First-principles data

Compound, Space group, Functional, Result
Sc2Au2Zn, "P4/mbm, tetragonal", r2SCAN meta-GGA, principal component of the electric field gradient at the gold site 20.1 ×10²¹ V/m²; gold electric field gradient (EFG) asymmetry parameter 0.50
La2Mg4IrCu, "Amm2, orthorhombic", r2SCAN meta-GGA, principal component of the electric field gradient at the iridium site 31.5 ×10²¹ V/m²; iridium electric field gradient (EFG) asymmetry parameter 0.80; magnitude of CQ(Ir) 622 MHz; highest zero-field quadrupole resonance frequency of the Ir nuclei 343 MHz
Ca2Pd3PtSb4, "P-4m2, tetragonal", r2SCAN meta-GGA, principal component of the electric field gradient at the platinum site -1.86 ×10²¹ V/m²; platinum electric field gradient (EFG) asymmetry parameter 0.00
iridium tetrafluoride, "P212121, orthorhombic", r2SCAN meta-GGA, principal component of the electric field gradient at the iridium site -24.4 ×10²¹ V/m²; iridium electric field gradient (EFG) asymmetry parameter 0.17; magnitude of CQ(Ir) 482 MHz; highest zero-field quadrupole resonance frequency of the Ir nuclei 242 MHz